{"formula": "initially bare 4H-SiC(11-20), after adsorbing 29.8 H per nm²", "case": "1.07 nm² cell", "xc": "rev-vdW-DF2//r2SCAN+rVV10", "remark": "a rebuilt layer, which a real surface needn't reach; r2SCAN+rVV10 missed its lab check on level shifts", "shift of the vacuum level from the unmodified surface, relative to the potential deep in the slab [eV]": -0.66}
{"formula": "O vacancy with added 2 H near the interface of amorphous Al2O3 on SnO(001)", "case": "at a depth of 1.1 Å in amorphous Al₂O₃ from interface 1", "xc": "TASK", "remark": "one site in one model; one charge is only metastable; the same calculation in HSE06 missed its lab check", "trap energy E_T − E_V for the +2/0 transition, with respect to the SnO valence band [eV]": -0.84}
{"formula": "amorphous Ga2O3", "case": "O atom (bonded to 3 Ga at 1.84 to 1.93 Å) (the lower in coupling of 2 such), defect-free, quenched sample 7", "xc": "HSE06 on r2SCAN geometries", "remark": "such values missed their lab check; a learned potential made the glass", "nuclear quadrupole coupling constant C_Q of ¹⁷O [MHz]": 5.50}
{"formula": "a-In-Zn-O (cation ratio In:Zn = 1:5)", "case": "Zn atom (bonded to 4 O at 1.94 to 2.05 Å), defect-free, melt-quenched sample 4", "xc": "r2SCAN", "remark": "such values missed their lab check; a learned potential made the glass", "⁶⁷Zn quadrupole coupling C_Q (eQV_zz/h) [MHz]": 15.2, "quadrupolar asymmetry": 0.53}
{"formula": "Y,Si-codoped polar orthorhombic (Pca2_1) ZrO₂ with Y on 12.5% and Si on 6.25% of the cation sites and compensating vacancies on 3.12% of the O sites", "case": "σ = 0, single SQS configuration, Zr₂₆Y₄Si₂O₆₂", "xc": "r2SCAN+rVV10", "⟨Z*⟩ of Y [e]": 4.00, "⟨Z*⟩ of Zr [e]": 5.29, "⟨Z*⟩ of Si [e]": 3.88, "⟨Z*⟩ of O [e]": -2.60}
{"formula": "amorphous phase of In-Ga-Zn-O with 2:3:1 cation stoichiometry", "case": "Ga atom (bonded to 4 O; 3.56 Å from the defect) at an O vacancy (charge +2; the missing O was bonded to 1 In and 2 Ga; nearest metals Ga at 1.9 Å, In at 2.0 Å, Ga at 2.2 Å, In at 2.9 Å and Ga at 3.6 Å)", "xc": "r2SCAN", "remark": "such values missed their lab check; a learned potential made the glass; includes a lasting rearrangement of the glass", "⁷¹Ga quadrupole coupling constant (C_Q) [MHz]": -15.3, "quadrupolar asymmetry": 0.70}
{"formula": "β-ZrF₄(100) bearing one additional ZrF₄ unit", "case": "reaction Zr* + 4 F* + 2 HI(g) → ZrF2I2(g) + 2 HF(g) at the added Zr atom (originally bonded to 6 F), 1.54 nm^2 surface supercell", "xc": "r2SCAN+rVV10", "remark": "this method missed its lab check on which materials etch", "overall energy of reaction per atom etched [eV]": 2.64}
{"formula": "perovskite SrZrO₃ with 2 La substituting for Sr and 1 Sr vacancy per 8 formula units", "case": "most stable configuration found, fully relaxed, Pm symmetry, pseudocubic a ≤ b ≤ c, clamped single-domain values at 0 K", "xc": "LDA", "remark": "the same calculation in r2SCAN+rVV10 missed its lab check; the cell is polar, so this may be a frozen ferroelectric's response", "⟨ε_s⟩": 31.6, "total (electronic + ionic) dielectric constant along a": 35.0, "static permittivity in the b direction": 33.1, "total (ionic + electronic) dielectric constant in the c direction": 26.8}
{"formula": "pristine (1̄11) facet of m-HfO₂", "case": "C atom (in C2H6N; bonded to 3 H and N; one of 4 alike) of the adsorbed product of the step Hf(NMe2)3* → Hf(NMe2)2* + NMe2* (earlier: Hf(NMe2)4 dissociates at its bond to NMe2), adsorbed at a surface density of 0.76 × 10¹⁴ per cm²", "xc": "HSE06 ΔSCF on r2SCAN+rVV10 geometries", "remark": "its lab check passed, but had no case like this; the product may have lower forms", "binding energy E_b of the carbon 1s level with respect to the vacuum level of the surface without adsorbates (calibrated to one measured line) [eV]": 290.17}
{"formula": "a-In-Ga-O (cation ratio In:Ga = 1:5)", "case": "O atom (bonded to 1 In and 2 Ga; 2.62 Å from the defect) at interstitial H (charge -1; as a hydroxyl; nearest metals Ga at 2.6 Å, Ga at 2.6 Å, Ga at 2.7 Å, Ga at 2.8 Å and Ga at 3.0 Å)", "xc": "r2SCAN", "remark": "not checked against measurements; a learned potential made the glass; metals trap two of the electrons, and in HSE06 such forms are almost never as stable as charge +1; includes a lasting rearrangement of the glass; without the cell's charged background, about 0.2 eV higher per unit of positive charge; with the core hole its sign may differ", "O 1s binding energy shift without final-state effects, relative to the O average in the defect-free film [eV]": -0.25, "initial-state O 1s core-level binding energy shift relative to the same atom in the defect-free structure [eV]": 0.21}
{"formula": "ligand redistribution RhHF₅(g) + SiH₄(g) → RhH₂F₄(g) + SiH₃F(g)", "xc": "CCSD(T)//ωB97X-D3(BJ)", "remark": "not checked against measurements; a large T1 diagnostic; a species has a lower, rearranged form; a species is a high-lying quartet, not what would really form", "ΔH_rxn at 298 K [kJ/mol]": -226.1}
{"formula": "2H-WSe2 (P63/mmc) with Cl on 6.25% of the Se sites (2.0×10²¹ cm⁻³)", "case": "bulk layered crystal, periodic array of neutral dopants, at the undoped r2SCAN+rVV10 lattice, no spin-orbit coupling", "xc": "TASK on r2SCAN+rVV10 geometries", "remark": "not checked against measurements", "shift on doping of the fourth-lowest level into which the conduction band edge splits (majority spin) [eV]": 0.112, "spectral weight of the fourth-lowest level into which the conduction band edge splits (majority spin) [%]": 14}
{"formula": "bilayer of α-In2Se3-type Ga2Te3 (fourfold side down) on α-In2Se3-type Ga2Te3 (fourfold side up) in AcBbA CbBaC stacking", "case": "stacking notation starts at the bottom, capitals mark anions", "xc": "r2SCAN+rVV10", "remark": "not checked against measurements; a layer's own planes slip at some shifts, so it may keep its form only by symmetry", "energy relative to AcBbA BaAcB stacking [meV per unit cell]": -2.62, "vertical separation between the closest atomic planes of neighboring layers [angstrom]": 3.497, "interlayer shear frequency ω_S in the rigid-layer model [cm^-1]": 11.2, "interlayer breathing mode frequency in the rigid-layer approximation [cm^-1]": 17.8}
{"formula": "α-cristobalite SiO2(101) with 4.9 single silanols per nm²", "case": "O atom (in a molecule with no bond to the surface; bonded to C; one of 2 alike) of intact adsorbed RuCpEt(CO)2, coverage 0.61 per nm²", "xc": "HSE06 ΔSCF on r2SCAN+rVV10 geometries", "remark": "its lab check passed, but had no case like this", "binding energy E_b of the oxygen 1s level with respect to the vacuum level of the surface without adsorbates (calibrated to one measured line) [eV]": 539.12, "O 1s core-level shift with respect to the substrate line [eV]": 1.17}
{"formula": "freestanding (1̄11)-oriented monoclinic Hf₀.₅Zr₀.₅O₂ (P21/c) thin film with a thickness of 6 cation layers", "case": "Hf and Zr in alternate planes, with 2 H2O taken up on each face, doped with 2 N for O and 1 O vacancy per 44 Å² cell, dopants in the second cation layer at the face with the higher vacuum level before doping", "xc": "r2SCAN+rVV10", "remark": "not checked against measurements; sensitive to the arrangement of H; the k-mesh can miss a band edge", "I_P at the higher-vacuum-level face (pre-doping) [eV]": 6.45, "vacuum level minus VBM at the face whose vacuum level was lower before doping [eV]": 6.20, "electron affinity at the face with the higher pre-doping vacuum level [eV]": 2.97, "χ, face with the lower vacuum level pre-doping [eV]": 2.72, "calculated VBM–CBM gap (counting any surface states) [eV]": 3.5}
{"formula": "interstitial Si near the interface of SiO2 on Si(001) (model 3)", "case": "depth of 1.0 Å in amorphous SiO₂ from interface 1, 3 O neighbor(s) in charge state +2, 1 H and 3 Si neighbor(s) in charge state 0", "xc": "r2SCAN", "remark": "one site in one model; one charge is only metastable; includes a wider rearrangement of the stack; the defect moves or rebonds away from this site; the same calculation in HSE06 missed its lab check", "energy of the +2/0 charge transition level above the valence-band maximum of silicon [eV]": -0.96, "energy of the +1/0 charge transition level above the valence-band maximum of silicon [eV]": -1.35}